First-principles data

r2SCAN gives diffusion of the Co self-interstitial along the Σ3 (112)[1-10] symmetric tilt grain boundary in fluorite CoSi2 (remark: not checked against measurements; not relaxed in its magnetic state) a migration energy along [1-10] of 1.83 eV.
PBEsol gives interstitial Zn (Zn_i) diffusion in gallium nitride GaN (path: the lowest for long-range travel within one plane, charge +2) (remark: not checked against measurements) a migration barrier of 1.01 eV.
RPBE on r2SCAN geometries gives interstitial Cu (Cu_i) diffusion in tetragonal titanium nitride Ti2N (space group #136) (remark: not checked against measurements) a migration energy along [001] of 0.31 eV, an E_m (3D) of 2.54 eV and a highest saddle-point energy along the Cu diffusion path relative to bulk Cu of 3.63 eV.
r2SCAN predicts that interstitial Ti (Ti_i) diffusion in β-Si3N4 (path: the lowest for long-range travel along one line, charge +2) (remark: not checked against measurements) has a migration barrier of 0.69 eV and a ΔV_m (> 0 if the migration barrier rises under compression) of 0.1 Å^3.
optB86b-vdW on r2SCAN geometries gives vacancy-mediated W diffusion in trigonal tantalum carbide Ta2C (space group #164) (substitutional on the Ta site, paired with V_Ta) (remark: not checked against measurements; activation energies built on it missed their lab check) an activation energy for migration within the (001) plane of 3.72 eV, an upper bound on the 3D migration barrier of 4.02 eV and an energy of the highest solute–vacancy exchange transition state above the lowest-energy solute–vacancy pair of 3.72 eV.
r2SCAN gives diffusion of the pair of substitutional Si and a vacancy on Ti sites along the Σ5 (210)[001] symmetric tilt grain boundary in rock-salt TiN (remark: not checked against measurements; not relaxed in its magnetic state) a migration energy along [001] of 3.00 eV, a lowest activation energy for migration along the boundary minus that in the bulk of -0.70 eV and a migration barrier in the easiest direction minus the bulk's, plus the segregation energy of -1.94 eV.
r2SCAN gives the Al vacancy on Al-terminated L12 Al3Lu(110) (ideal cut, lowest-energy termination) (remark: this method missed its lab check on pure metals' adatoms; this ideal face wouldn't be stable in equilibrium) a migration energy along [001] of 0.64 eV, a sum of formation and migration energies for diffusion along [001], stoichiometric composition at 300 °C of 0.96 eV and a ΔE_mig (∥ [001], relative to lowest metastable state on path) of 0.59 eV.
r2SCAN predicts that Ti migration by the interstitial mechanism in 4H-SiC (space group P63mc) (path: the lowest for long-range travel within one plane, charge +2) (remark: not checked against measurements) has a migration barrier of 3.05 eV and a ΔV_m (> 0 if the migration barrier rises under compression) of 3.2 Å^3.
r2SCAN gives interstitial Sn (Sn_i) diffusion in hexagonal La2O3 (path: the lowest for long-range travel within one plane, charge 0) (remark: not checked against measurements) a migration barrier of 0.66 eV, a ΔV_m (> 0 if the migration barrier rises under compression) of 2.2 Å^3, a strain derivative of the migration barrier for biaxial strain in the (001) plane (tensile positive) of 80 meV/%, a min. dE_m/dε over orientations (uniaxial stress ∥ [100], tensile ε > 0) of -109 meV/% and a maximum strain derivative of the migration barrier over orientations, uniaxial stress along [100] (tensile strain positive) of 148 meV/%.
r2SCAN gives interstitial C (C_i) diffusion in polar orthorhombic HfO2 (space group #29) (path: the lowest for long-range travel along one line, charge -2) (remark: not checked against measurements) a migration barrier of 1.10 eV.
HSE06 gives diffusion of the N_O-V_O complex in theta-Al2O3 (path: the lowest for long-range travel along one line, charge +1) (remark: not checked against measurements) a migration barrier of 3.01 eV.
RPBE predicts that diffusion of the Pd_Rh-V_Rh complex in Rh (path: the lowest for long-range travel) has a migration barrier of 1.73 eV.
optB86b-vdW on r2SCAN geometries predicts that vacancy-mediated Ti diffusion in cubic hafnium nitride HfN (space group #225) (substitutional on the Hf site, paired with V_Hf) (remark: not checked against measurements; activation energies built on it missed their lab check) has an E_m (3D) of 4.22 eV and an energy of the highest solute–vacancy exchange transition state above the lowest-energy solute–vacancy pair of 3.73 eV.
r2SCAN gives He migration by the interstitial mechanism in alpha-quartz SiO2 (space group P3221) (path: the lowest for long-range travel along one line, charge 0) (remark: a loosely converged saddle; an unconfirmed saddle; not checked against measurements) a migration barrier of 0.25 eV, a ΔV_m (> 0 if the migration barrier rises under compression) of 0.5 Å^3, a strain derivative of the migration barrier for biaxial strain in the (001) plane (tensile positive) of -15 meV/%, a min. dE_m/dε over orientations (uniaxial stress ∥ [100], tensile ε > 0) of -32 meV/% and a maximum strain derivative of the migration barrier over orientations, uniaxial stress along [100] (tensile strain positive) of 8 meV/%.
PBEsol gives a vacancy on the Al sublattice in cubic Pt-Al compound PtAl2 (space group #225) (remark: the same calculation in r2SCAN missed its lab check on diffusion in compounds) a migration barrier of 0.95 eV and an activation enthalpy of diffusion, ΔH_f + ΔH_m, at stoichiometry and 300 °C of 3.13 eV.
r2SCAN predicts that V_Al–V_Y complex in hexagonal Al-Y compound Al3Y (space group #194) (remark: this method missed its lab check on diffusion in compounds; a lower path may exist) has a basal-plane migration energy of 2.45 eV, a Q⊥c (formation plus migration), stoichiometric crystal at 300 °C of 5.74 eV, a migration energy in the basal plane, referenced to the lowest-energy metastable state on the migration path of 2.38 eV, a c-axis migration barrier of 1.76 eV, a c-axis diffusion activation energy Q, E_f + E_m, stoichiometric composition at 300 °C of 5.04 eV and a diffusion barrier along [001] with the lowest metastable state along the pathway as the energy zero of 1.69 eV.
r2SCAN gives Ge migration by the vacancy mechanism in Al3Sc (space group Pm-3m) (on Al's site, paired with a vacancy of Al) (remark: not checked against measurements; activation energies built on it missed their lab check) an E_m (3D) of 1.21 eV and an energy of the highest solute–vacancy exchange transition state above the lowest-energy solute–vacancy pair of 0.95 eV.
r2SCAN gives vacancy-mediated Ag diffusion in hexagonal titanium aluminum carbide Ti2AlC (space group #194) (substitutional on the Al site, paired with V_Al) (remark: not checked against measurements; activation energies built on it missed their lab check) an activation energy for migration within the (001) plane of 0.88 eV and an energy of the highest solute–vacancy exchange transition state above the lowest-energy solute–vacancy pair of 0.38 eV.
PBEsol predicts that the Zr self-interstitial in orthorhombic zirconium silicide ZrSi (space group #63) (remark: the same calculation in r2SCAN missed its lab check on diffusion in compounds; its lowest form is Zr on Si's site plus Si interstitial; a lower path may exist) has a c-axis migration barrier of 1.14 eV, a c-axis diffusion activation energy Q, E_f + E_m, stoichiometric composition at 300 °C of 9.14 eV and a diffusion barrier along [001] with the lowest metastable state along the pathway as the energy zero of 0.28 eV.
PBEsol gives the Mo adatom on Al-terminated A15 Mo3Al(210) (lowest-energy termination, no surface reconstruction) (remark: the same calculation in r2SCAN missed its lab check on pure metals' adatoms; this ideal face wouldn't be stable in equilibrium) a migration energy along [001] of 1.45 eV and a sum of formation and migration energies for diffusion along [001], stoichiometric composition at 300 °C of 1.88 eV.
r2SCAN predicts that interstitial Cu (Cu_i) diffusion in monoclinic ZrO2 (space group #14) (path: the lowest for long-range travel, charge +2) (remark: not checked against measurements) has a migration barrier of 2.97 eV.
PBEsol on r2SCAN geometries predicts that vacancy-mediated Pd diffusion in orthorhombic nickel silicide NiSi (space group #62) (Si sublattice, paired with V_Si, lattice parameters b < a < c) (remark: not checked against measurements; an upper bound; activation energies built on it missed their lab check) has a migration energy along [010] of 1.37 eV, an upper bound on the 3D migration barrier of 1.60 eV and an energy of the highest solute–vacancy exchange transition state above the lowest-energy solute–vacancy pair of 0.61 eV.
HSE06 on r2SCAN geometries gives vacancy-mediated W diffusion in hexagonal tantalum aluminum carbide Ta2AlC (space group #194) (substitutional on the Al site, paired with V_Al) (remark: not checked against measurements; a hybrid on so coarse a k-mesh is unreliable in a metal; activation energies built on it missed their lab check) an activation energy for migration within the (001) plane of 1.57 eV and an energy of the highest solute–vacancy exchange transition state above the lowest-energy solute–vacancy pair of 1.57 eV.
r2SCAN gives the Ni vacancy on Ni/Si-terminated fluorite NiSi2(110) (without surface reconstruction) (remark: this method missed its lab check on pure metals' adatoms; its lowest form is Si vacancy plus Si on Ni's site; a lower path may exist; this ideal face wouldn't be stable in equilibrium) a migration energy along [-110] of 1.47 eV and a transition-state energy relative to the unreconstructed defect for migration along [-110] of 1.30 eV.
r2SCAN gives Cl migration by the interstitial mechanism in rutile SnO2 (space group P42/mnm) (path: the lowest for long-range travel along one line, charge +1) (remark: not checked against measurements) a migration barrier of 0.58 eV.
PBEsol predicts that interstitial Mg (Mg_i) diffusion in monoclinic hafnium zirconium oxide HfZrO4 (space group #7) (an ordered alloy, path: the lowest for long-range travel along one line, charge +2) (remark: not checked against measurements) has a migration barrier of 2.32 eV.
RPBE gives a single Cu adatom on the fcc Cu (210) surface (without surface reconstruction) (remark: the same calculation in r2SCAN missed its lab check; this ideal face wouldn't be stable in equilibrium) a migration energy along [001] of 0.61 eV and a migration barrier across [001] of 0.76 eV.
r2SCAN predicts that interstitial Al (Al_i) diffusion in hexagonal titanium silicide Ti5Si3 (space group #193) (remark: not checked against measurements) has a migration energy along [001] of 2.20 eV, an upper bound on the 3D migration barrier of 4.13 eV, a highest saddle-point energy along the Al diffusion path relative to bulk Al of 3.16 eV, a relative energy of the true interstitial configuration, referenced to the most stable configuration with the atom on a host site of 0.56 eV and a migration barrier for purely interstitial diffusion, without occupying a host lattice site of 1.64 eV.
HSE06 predicts that Be migration by the interstitial mechanism in InGaZnO4 (space group P2/m) (with its cations ordered, path: the lowest for long-range travel along one line, charge +2) (remark: not checked against measurements) has a migration barrier of 1.14 eV.
r2SCAN gives Mo vacancy diffusion in tetragonal molybdenum silicide MoSi2 (space group #139) (self-diffusion) (remark: not checked against measurements; a structure wasn't relaxed in its final electronic state; activation energies built on it missed their lab check) an activation energy for migration within the (001) plane of 6.48 eV and an upper bound on the 3D migration barrier of 9.01 eV.
optB86b-vdW on r2SCAN geometries gives W migration by the vacancy mechanism in TaC (space group Fm-3m) (on Ta's site, paired with a vacancy of Ta) (remark: not checked against measurements; activation energies built on it missed their lab check) an E_m (3D) of 5.13 eV and an energy of the highest solute–vacancy exchange transition state above the lowest-energy solute–vacancy pair of 4.84 eV.
r2SCAN predicts that interstitial Mn (Mn_i) diffusion in sinoite (Si2N2O) (path: the lowest for long-range travel along one line, charge +2) (remark: not checked against measurements) has a migration barrier of 0.70 eV and a ΔV_m (> 0 if the migration barrier rises under compression) of 9.0 Å^3.